FePdAgIn intermetallic [F-43m] by DFT-PBEsol => lowest q = 0 optical phonon frequency ν_opt (minus sign if imaginary) 113.9 cm⁻¹
GeSi [P3m1] by PET-OMAD-S (machine-learned potential) => lowest q = 0 optical phonon frequency ν_opt (minus sign if imaginary) 60.72 cm⁻¹